First-principles data

| formula | space group | method | result |
|---|---|---|---|
| Sr2NiSbO6 | I4/m | r2SCAN+U | crystal density 6.17 g/cm3 |
| RbAuCl3 | I4/mmm | r2SCAN+rVV10 | crystal density 4.61 g/cm3; formation energy with respect to competing phases 1 meV/atom; atomization energy per atom 2.97 eV per atom |
| rhombohedral UTl6O12 | R-3 | DFT-r2SCAN | crystal density 10.18 g/cm3; atomization energy per atom 4.03 eV per atom |
| cubic InIrTaLi | F-43m | DFT-r2SCAN | crystal density 13.04 g/cm3; formation energy with respect to competing phases 18 meV/atom; atomization energy per atom 5.26 eV per atom |
| tetragonal FeBaSi2O6 | P4/m | r2SCAN+U | crystal density 3.90 g/cm3 |
| tetragonal ordered Cs0.5Na0.5Te | I4/mcm | r2SCAN+rVV10 | crystal density 4.14 g/cm3; formation energy with respect to competing phases 140 meV/atom; atomization energy per atom 2.58 eV per atom |
| tetragonal Bi2BaO4 | P4/mmm | r2SCAN+rVV10 | crystal density 6.68 g/cm3; atomization energy per atom 4.38 eV per atom |
| Ca6WMoO12 | R-3 | DFT-r2SCAN | crystal density 4.28 g/cm3; formation energy with respect to competing phases 1 meV/atom; atomization energy per atom 6.01 eV per atom |
| tetragonal Zn4RbAs3 | P4/mmm | DFT-PBE | crystal density 5.10 g/cm3; formation energy with respect to competing phases -23 meV/atom; atomization energy per atom 2.06 eV per atom; N(E_F) 0.04 per eV per atom |
| TaW3C4 | P-6m2 | DFT-r2SCAN | crystal density 15.19 g/cm3; formation energy with respect to competing phases 118 meV/atom; atomization energy per atom 7.98 eV per atom; N(E_F) 0.33 per eV per atom |
| tetragonal PbTl2Br4 | I-42d | r2SCAN+rVV10 | crystal density 7.05 g/cm3; formation energy with respect to competing phases 26 meV/atom; atomization energy per atom 2.95 eV per atom |
| rhombohedral TlRbF2 | R-3m | DFT-r2SCAN | crystal density 6.19 g/cm3; formation energy with respect to competing phases 28 meV/atom; atomization energy per atom 3.48 eV per atom |
| rhombohedral Er4Ba3O9 | R3 | DFT-r2SCAN | crystal density 7.70 g/cm3; formation energy with respect to competing phases -1 meV/atom |
| triclinic K3SbS2F4 | P-1 | DFT-r2SCAN | crystal density 2.92 g/cm3; formation energy with respect to competing phases 26 meV/atom; atomization energy per atom 3.61 eV per atom |
| monoclinic ordered Sr0.5Ca0.5Sb2 | Pm | DFT-r2SCAN | crystal density 5.48 g/cm3; atomization energy per atom 3.10 eV per atom; N(E_F) 0.038 per eV per atom |
| orthorhombic FeMnF8 | Imm2 | r2SCAN+U | crystal density 3.76 g/cm3 |